Calculated properties

At the r2SCAN meta-GGA level, the V_Al–Br complex in Ru$_2$Al$_3$ in I4/mmm (the lowest of the inequivalent Al sites, Br next to 5 Ru and 5 Al) (remark: not checked against measurements; the small cell strains the interstitial, raising its energy) shows an interstitial Br–vacancy binding energy without zero-point correction (positive = attractive) of 6.04 eV and a binding energy E$_b$ between the vacancy and the Br interstitial (zero-point vibrations included, positive if binding is favourable) of 6.05 eV.